Calculated properties

Crystal	Symmetry	Case	Functional	Average displacement of first-nearest-neighbor atoms away from the defect site [Å]	Largest host-atom relaxation distance [Å]
GeC7	P-43m, no. 215	neutral point defect V_C (next to 3 C and 1 Ge), supercell of 32 atoms	LDA	-0.085	0.794